Relaxed structures from a DFT study of Cu on Ga's site at the As core of the perfect 60° dislocation in GaAs (F-43m)

They can include metastable forms and reference structures, such as a clean host or a free molecule. Learned potentials proposed many of the starting structures, and made any amorphous part.

The defect in the dipole's cell (As288CuGa287, net moment 0.9 μB), relaxed in r2SCAN:
576
Lattice="18.9511 -19.7375 -0.8986 22.6495 19.7375 0.508 0 0 16.0337" pbc="T T T"
As 24.826 -0.434 -0.223
As 23.019 -3.71 0.014
Ga 18.339 -2.875 -0.005
Ga 25.326 -2.871 0.017
Ga 23.19 -6.176 0.143
As 16.097 -3.747 0.089
As 20.639 -16.863 0.211
Ga 23.022 -16.033 0.206
As 23.199 -13.564 0.237
As 25.617 -10.281 0.233
Ga 20.939 -9.457 0.224
As 20.881 -6.994 0.164
As 27.962 -6.918 0.209
Ga 16.275 -6.189 0.224
As 30.339 -3.435 0.192
Ga 16.124 -16.039 0.269
As 16.281 -13.584 0.329
Ga 25.574 -12.78 0.253
Ga 18.588 -12.745 0.267
As 18.631 -10.287 0.269
Ga 27.965 -9.441 0.273
Ga 30.303 -5.994 0.275
Ga 14.077 -9.48 0.386
As 14.018 -7.058 0.387
Ga 11.647 -3.01 0.399
As 11.141 -0.644 0.352
As 11.791 -10.289 0.514
Ga 32.876 -2.741 0.496
Ga 9.481 -6.367 0.62
As 7.165 -7.048 0.726
As 9.473 -3.987 0.746
As 40.425 -0.439 0.665
As 33.503 -0.319 0.742
Ga 35.913 0.442 0.696
As 36.461 2.866 0.841
Ga 5.168 -2.848 0.877
Ga 1.196 0.44 1.047
Ga 32.142 3.97 1.011
Ga 34.451 7.043 0.963
As 5.706 -0.441 1.068
Ga 8.113 0.408 1.062
As 8.887 2.753 1.128
As 29.905 3.111 1.149
As 32.136 6.359 1.065
Ga 27.565 7.077 1.245
Ga 29.819 10.283 1.166
Cu 11.306 3.468 1.3
As 11.31 5.913 1.264
Ga 13.584 6.901 1.332
As 13.658 9.438 1.278
As 27.525 9.497 1.261
Ga 25.331 13.59 1.342
Ga 25.451 3.743 1.419
As 18.399 6.146 1.413
As 25.316 6.188 1.358
Ga 20.704 6.976 1.409
As 20.667 9.44 1.379
Ga 15.992 10.266 1.352
Ga 22.971 10.278 1.354
As 23.028 12.736 1.382
As 16.065 12.758 1.356
Ga 18.421 13.554 1.398
As 25.503 16.04 1.421
As 16.244 2.839 1.473
As 23.215 2.859 1.513
Ga 18.545 3.678 1.501
As 18.621 16.02 1.46
Ga 20.995 16.862 1.467
As 14.433 -0.526 1.56
Ga 16.671 0.399 1.67
Ga 23.624 0.42 1.738
As 21.366 -0.441 1.756
As 28.276 -0.358 1.777
As 19.52 -3.716 2.023
Ga 21.799 -2.882 1.987
As 26.607 -3.656 2.067
Ga 14.932 -2.904 2.072
Ga 28.953 -2.772 2.125
Ga 30.271 0.904 2.071
Ga 19.536 -16.027 2.223
Ga 22.051 -12.741 2.24
As 22.102 -10.272 2.23
Ga 24.437 -9.46 2.225
As 17.426 -7.012 2.228
As 24.396 -6.98 2.163
Ga 19.707 -6.172 2.159
Ga 26.723 -6.139 2.189
As 17.199 -16.886 2.262
As 19.716 -13.567 2.265
Ga 15.189 -12.731 2.347
As 29.119 -10.311 2.3
Ga 17.493 -9.461 2.277
As 31.479 -6.886 2.31
As 15.206 -10.296 2.376
Ga 12.878 -6.258 2.406
As 12.748 -3.847 2.387
Ga 10.647 -9.519 2.541
Ga 33.853 -6.125 2.455
As 34.016 -3.637 2.508
As 10.619 -7.121 2.598
Ga 36.45 -2.865 2.571
As 36.97 -0.433 2.69
Ga 39.352 0.418 2.679
Ga 6.078 -6.202 2.754
Ga 8.463 -3.08 2.788
Ga 32.572 0.729 2.79
As 6.161 -3.773 2.853
Ga 35.465 3.788 2.864
As 35.545 6.211 2.947
As 2.267 -0.417 3.046
As 33.174 3.085 2.984
As 9.047 -0.715 3.066
Ga 4.646 0.441 3.068
As 5.197 2.861 3.108
Ga 7.665 3.597 3.082
Ga 31.001 7.118 3.092
As 30.969 9.519 3.148
As 12.653 2.73 3.217
Ga 28.766 3.906 3.17
As 7.778 6.1 3.159
As 28.721 6.314 3.232
Ga 10.168 6.887 3.19
As 14.868 6.106 3.347
Ga 12.487 10.316 3.256
Ga 26.395 10.308 3.281
As 26.429 12.743 3.329
As 26.602 2.914 3.43
Ga 14.948 3.605 3.445
As 21.882 6.158 3.417
Ga 17.185 6.953 3.401
Ga 24.161 7.006 3.366
As 17.176 9.437 3.363
As 24.114 9.456 3.351
Ga 19.502 10.258 3.383
As 19.571 12.726 3.4
Ga 21.899 13.562 3.396
Ga 24.432 16.89 3.44
Ga 13.173 0.324 3.451
As 19.769 2.856 3.53
Ga 22.042 3.701 3.501
As 22.097 16.021 3.462
As 17.898 -0.443 3.723
Ga 20.161 0.411 3.719
Ga 27.047 0.497 3.73
As 24.826 -0.433 3.785
As 23.018 -3.71 4.022
Ga 18.337 -2.874 4.004
Ga 25.326 -2.871 4.026
As 16.096 -3.749 4.093
As 20.641 -16.863 4.222
Ga 23.025 -16.03 4.211
As 23.199 -13.563 4.245
Ga 25.572 -12.779 4.249
As 25.616 -10.281 4.241
Ga 20.939 -9.457 4.231
As 20.881 -6.994 4.172
As 27.961 -6.918 4.22
Ga 16.274 -6.19 4.23
Ga 23.19 -6.176 4.151
As 30.339 -3.435 4.201
Ga 16.124 -16.038 4.279
As 16.281 -13.584 4.338
Ga 18.588 -12.744 4.275
As 18.631 -10.287 4.277
Ga 27.962 -9.441 4.281
Ga 30.303 -5.995 4.284
Ga 14.077 -9.479 4.394
As 14.016 -7.057 4.394
Ga 11.648 -3.003 4.41
As 11.146 -0.634 4.361
As 11.791 -10.288 4.522
Ga 32.876 -2.742 4.506
Ga 9.482 -6.361 4.628
As 7.167 -7.045 4.734
As 40.426 -0.439 4.675
Ga 35.913 0.442 4.705
As 9.472 -3.979 4.75
As 33.503 -0.319 4.751
As 36.461 2.866 4.85
Ga 5.175 -2.848 4.883
Ga 32.142 3.97 5.019
Ga 34.45 7.043 4.972
As 5.716 -0.437 5.073
Ga 1.197 0.44 5.056
Ga 8.147 0.351 5.054
As 8.836 2.752 5.123
As 32.135 6.359 5.073
As 29.905 3.111 5.157
Ga 11.409 3.433 5.222
As 11.317 5.994 5.247
Ga 29.82 10.285 5.175
Ga 13.648 6.907 5.327
Ga 27.566 7.078 5.253
As 13.657 9.437 5.283
As 27.526 9.498 5.269
Ga 25.333 13.591 5.35
Ga 25.451 3.743 5.427
As 18.403 6.149 5.418
As 25.316 6.189 5.366
Ga 20.707 6.979 5.416
As 20.669 9.442 5.387
Ga 15.997 10.264 5.357
Ga 22.972 10.28 5.362
As 23.03 12.737 5.39
As 16.064 12.756 5.364
Ga 18.422 13.553 5.406
As 25.508 16.042 5.429
As 16.265 2.832 5.48
As 23.216 2.86 5.52
Ga 18.559 3.682 5.512
As 18.622 16.019 5.469
Ga 20.995 16.862 5.476
As 14.452 -0.541 5.563
Ga 16.681 0.391 5.686
Ga 23.624 0.421 5.746
As 21.367 -0.441 5.764
As 28.276 -0.358 5.786
As 19.519 -3.717 6.031
Ga 21.798 -2.882 5.995
As 26.606 -3.657 6.076
Ga 14.936 -2.918 6.083
Ga 28.952 -2.773 6.133
Ga 30.27 0.903 6.079
Ga 19.537 -16.026 6.232
Ga 22.052 -12.739 6.249
As 22.101 -10.272 6.239
Ga 24.435 -9.461 6.234
As 17.426 -7.013 6.235
As 24.395 -6.981 6.172
Ga 19.706 -6.172 6.167
Ga 26.722 -6.139 6.199
As 17.199 -16.886 6.271
As 19.717 -13.567 6.273
As 29.122 -10.327 6.305
Ga 17.492 -9.46 6.285
As 31.478 -6.892 6.319
Ga 15.188 -12.73 6.355
As 15.206 -10.296 6.383
Ga 12.876 -6.26 6.415
As 12.749 -3.848 6.396
Ga 10.645 -9.518 6.549
Ga 33.853 -6.128 6.464
As 34.015 -3.64 6.517
As 10.617 -7.12 6.606
Ga 36.45 -2.866 6.579
As 36.97 -0.434 6.698
Ga 39.352 0.417 6.688
Ga 6.079 -6.202 6.763
Ga 8.467 -3.085 6.798
Ga 32.572 0.728 6.798
As 6.164 -3.772 6.863
Ga 35.464 3.788 6.873
As 33.173 3.085 6.993
As 35.545 6.211 6.956
As 9.06 -0.721 7.086
As 2.275 -0.415 7.054
Ga 4.658 0.439 7.076
As 5.211 2.863 7.112
Ga 7.672 3.612 7.128
Ga 31.001 7.118 7.1
Ga 28.766 3.907 7.179
As 7.769 6.106 7.169
As 28.721 6.314 7.24
Ga 10.155 6.873 7.236
As 30.969 9.519 7.157
As 12.68 2.706 7.321
Ga 12.49 10.308 7.267
Ga 26.396 10.308 7.289
As 26.43 12.744 7.338
Ga 13.165 0.25 7.45
As 26.603 2.914 7.438
Ga 14.996 3.629 7.44
As 14.879 6.116 7.365
As 21.884 6.159 7.425
Ga 17.203 6.959 7.41
Ga 24.162 7.007 7.374
As 17.179 9.439 7.372
As 24.115 9.457 7.359
Ga 19.505 10.26 7.391
As 19.573 12.727 7.408
Ga 21.901 13.563 7.404
Ga 24.436 16.891 7.448
As 19.775 2.856 7.54
Ga 22.046 3.703 7.511
As 22.1 16.022 7.47
As 17.905 -0.447 7.735
Ga 20.166 0.41 7.73
Ga 27.047 0.497 7.738
As 24.826 -0.432 7.793
As 23.018 -3.711 8.03
Ga 18.34 -2.878 8.015
Ga 25.325 -2.87 8.034
As 16.101 -3.754 8.104
As 20.649 -16.862 8.227
Ga 23.035 -16.03 8.222
Ga 20.938 -9.456 8.24
As 20.88 -6.994 8.18
As 27.962 -6.927 8.227
Ga 16.275 -6.194 8.24
Ga 23.189 -6.176 8.159
As 30.338 -3.439 8.209
Ga 16.122 -16.038 8.286
As 16.281 -13.584 8.345
As 23.199 -13.562 8.255
Ga 25.57 -12.777 8.271
Ga 18.588 -12.743 8.284
As 18.631 -10.287 8.285
As 25.615 -10.282 8.25
Ga 27.964 -9.452 8.293
Ga 30.303 -6 8.292
Ga 14.076 -9.48 8.402
As 14.016 -7.058 8.402
Ga 11.65 -3.017 8.424
As 11.148 -0.645 8.395
As 11.79 -10.288 8.53
Ga 32.875 -2.744 8.514
Ga 9.479 -6.364 8.638
As 7.165 -7.047 8.743
As 40.428 -0.439 8.682
Ga 35.912 0.441 8.713
As 9.473 -3.983 8.763
As 33.502 -0.321 8.759
Ga 5.177 -2.85 8.893
As 36.46 2.865 8.858
Ga 32.141 3.97 9.028
Ga 34.449 7.043 8.98
As 5.716 -0.437 9.086
Ga 8.147 0.338 9.076
Ga 1.201 0.44 9.064
As 32.135 6.359 9.082
As 8.83 2.746 9.156
As 29.905 3.111 9.166
Ga 29.818 10.284 9.183
Ga 11.376 3.443 9.291
As 11.32 5.995 9.276
Ga 13.655 6.91 9.349
Ga 27.565 7.078 9.262
As 13.658 9.437 9.296
As 27.525 9.497 9.277
Ga 25.452 3.743 9.436
As 18.406 6.149 9.43
As 25.316 6.188 9.375
Ga 20.71 6.979 9.425
As 20.67 9.442 9.396
Ga 16 10.263 9.369
Ga 22.973 10.28 9.371
As 23.03 12.738 9.399
As 16.064 12.755 9.373
Ga 18.423 13.553 9.415
Ga 25.334 13.591 9.358
As 25.509 16.042 9.438
As 16.262 2.834 9.49
As 23.218 2.859 9.53
Ga 18.561 3.683 9.517
As 18.622 16.018 9.477
Ga 20.997 16.862 9.484
As 14.453 -0.541 9.578
Ga 16.684 0.389 9.692
As 21.369 -0.442 9.774
As 28.275 -0.359 9.793
Ga 23.626 0.42 9.756
As 19.522 -3.718 10.041
Ga 21.8 -2.883 10.004
As 26.607 -3.659 10.082
Ga 14.938 -2.922 10.091
Ga 28.952 -2.774 10.141
Ga 30.27 0.903 10.087
Ga 19.536 -16.026 10.237
As 22.101 -10.272 10.247
Ga 24.435 -9.461 10.246
As 17.427 -7.015 10.245
As 24.395 -6.982 10.18
Ga 19.707 -6.174 10.176
Ga 26.723 -6.141 10.205
As 17.199 -16.886 10.276
As 19.717 -13.566 10.281
Ga 22.052 -12.739 10.26
As 29.123 -10.329 10.319
Ga 17.492 -9.462 10.294
As 31.478 -6.893 10.328
Ga 15.188 -12.731 10.363
As 15.206 -10.297 10.391
Ga 12.877 -6.265 10.424
As 12.753 -3.854 10.409
Ga 33.853 -6.129 10.473
As 34.015 -3.641 10.525
Ga 10.645 -9.52 10.558
As 10.618 -7.122 10.615
Ga 36.45 -2.866 10.587
As 36.969 -0.435 10.706
Ga 39.351 0.417 10.694
Ga 6.078 -6.203 10.771
Ga 8.466 -3.086 10.81
Ga 32.571 0.728 10.806
As 6.163 -3.774 10.874
Ga 35.464 3.788 10.88
As 33.172 3.085 11.001
As 35.544 6.21 10.963
As 9.051 -0.723 11.114
As 2.274 -0.415 11.062
Ga 4.657 0.439 11.091
As 5.21 2.863 11.126
Ga 31 7.118 11.109
Ga 7.671 3.611 11.171
Ga 28.766 3.906 11.188
As 7.769 6.104 11.186
As 28.721 6.313 11.249
As 30.968 9.518 11.165
As 12.676 2.707 11.345
Ga 10.155 6.87 11.274
Ga 12.49 10.308 11.283
Ga 26.395 10.308 11.298
As 26.429 12.743 11.347
As 26.603 2.914 11.447
As 14.878 6.117 11.383
As 21.883 6.158 11.435
Ga 17.202 6.958 11.422
Ga 24.162 7.006 11.383
As 17.179 9.439 11.383
As 24.114 9.456 11.368
Ga 19.505 10.259 11.4
As 19.572 12.727 11.417
Ga 21.901 13.563 11.412
Ga 13.171 0.252 11.468
As 19.774 2.855 11.547
Ga 14.996 3.629 11.453
Ga 22.046 3.702 11.517
As 22.1 16.021 11.478
Ga 24.436 16.891 11.457
As 17.904 -0.447 11.743
Ga 20.166 0.41 11.737
Ga 27.048 0.497 11.747
As 24.827 -0.434 11.802
As 23.019 -3.711 12.039
Ga 18.341 -2.878 12.022
Ga 25.326 -2.872 12.042
As 16.101 -3.753 12.114
As 20.64 -16.863 12.233
Ga 23.023 -16.03 12.232
Ga 20.938 -9.457 12.25
As 20.881 -6.994 12.189
As 27.962 -6.922 12.233
Ga 16.276 -6.193 12.248
Ga 23.19 -6.176 12.168
As 30.338 -3.437 12.216
Ga 16.124 -16.039 12.293
As 23.199 -13.562 12.264
Ga 25.573 -12.779 12.294
Ga 18.587 -12.744 12.292
As 18.631 -10.287 12.294
As 25.616 -10.282 12.26
Ga 27.963 -9.445 12.304
Ga 30.303 -5.996 12.3
As 16.281 -13.584 12.354
Ga 14.077 -9.483 12.41
As 14.019 -7.062 12.41
Ga 11.649 -3.019 12.434
As 11.148 -0.647 12.406
As 11.791 -10.29 12.538
Ga 32.876 -2.742 12.521
Ga 9.48 -6.365 12.647
As 40.425 -0.439 12.689
Ga 35.913 0.442 12.721
As 7.166 -7.048 12.752
As 9.472 -3.985 12.775
As 33.503 -0.32 12.767
Ga 5.175 -2.848 12.903
As 36.461 2.866 12.865
Ga 32.141 3.97 13.036
Ga 34.45 7.043 12.988
As 5.714 -0.437 13.097
Ga 1.197 0.44 13.071
Ga 8.145 0.35 13.101
As 32.135 6.358 13.09
As 8.834 2.749 13.187
As 29.905 3.111 13.175
Ga 29.818 10.283 13.192
As 11.317 5.986 13.305
Ga 27.565 7.077 13.27
As 13.657 9.436 13.308
As 27.525 9.497 13.286
Ga 11.414 3.42 13.368
Ga 25.451 3.743 13.445
As 18.402 6.148 13.442
As 25.316 6.188 13.384
Ga 13.645 6.906 13.371
Ga 20.706 6.978 13.435
As 20.668 9.441 13.405
Ga 15.996 10.263 13.379
Ga 22.972 10.279 13.379
As 23.029 12.737 13.408
As 16.064 12.755 13.382
Ga 18.422 13.552 13.424
Ga 25.333 13.591 13.367
As 25.507 16.042 13.447
As 16.259 2.836 13.502
As 23.215 2.859 13.538
Ga 18.558 3.681 13.525
As 18.621 16.018 13.485
Ga 20.995 16.861 13.492
As 14.446 -0.538 13.595
Ga 16.68 0.393 13.697
As 21.368 -0.442 13.782
As 28.276 -0.358 13.802
Ga 23.625 0.42 13.763
As 19.522 -3.717 14.049
Ga 21.801 -2.883 14.013
As 26.607 -3.657 14.091
Ga 14.938 -2.916 14.099
Ga 28.953 -2.773 14.149
Ga 30.27 0.903 14.095
Ga 19.536 -16.026 14.247
As 24.396 -6.981 14.188
Ga 19.707 -6.173 14.184
Ga 26.723 -6.139 14.214
As 17.198 -16.886 14.285
As 19.716 -13.567 14.29
Ga 22.051 -12.741 14.269
As 22.102 -10.272 14.256
As 29.121 -10.322 14.322
Ga 17.492 -9.461 14.303
Ga 24.436 -9.46 14.254
As 17.427 -7.012 14.254
As 31.478 -6.888 14.335
Ga 15.188 -12.731 14.372
As 15.206 -10.297 14.401
Ga 12.879 -6.266 14.431
As 12.754 -3.857 14.415
Ga 33.853 -6.126 14.481
As 34.015 -3.638 14.533
Ga 10.645 -9.521 14.566
As 10.619 -7.124 14.623
Ga 36.45 -2.865 14.596
As 36.969 -0.434 14.714
Ga 39.351 0.417 14.703
Ga 6.076 -6.205 14.78
Ga 8.459 -3.087 14.82
Ga 32.572 0.728 14.815
As 6.158 -3.777 14.883
Ga 35.465 3.788 14.889
As 33.174 3.085 15.009
As 35.545 6.211 14.972
As 9.024 -0.724 15.135
As 2.267 -0.417 15.069
Ga 4.645 0.441 15.099
As 5.193 2.862 15.128
Ga 31.001 7.117 15.117
Ga 7.655 3.594 15.211
Ga 28.765 3.906 15.196
As 7.778 6.097 15.195
As 30.969 9.518 15.174
As 28.721 6.313 15.257
Ga 10.172 6.874 15.321
Ga 12.486 10.314 15.292
Ga 26.394 10.306 15.306
Ga 14.938 3.607 15.449
As 14.866 6.109 15.399
As 21.882 6.157 15.444
Ga 17.186 6.953 15.431
Ga 24.161 7.005 15.391
As 17.176 9.436 15.392
As 24.113 9.455 15.376
Ga 19.502 10.257 15.409
As 19.571 12.726 15.426
As 26.427 12.741 15.355
Ga 21.899 13.562 15.421
Ga 13.168 0.327 15.464
As 12.624 2.74 15.466
As 26.602 2.914 15.455
Ga 22.042 3.7 15.527
As 22.097 16.02 15.486
Ga 24.432 16.89 15.465
As 19.768 2.856 15.557
Ga 20.163 0.411 15.745
As 17.899 -0.443 15.751
Ga 27.047 0.497 15.755
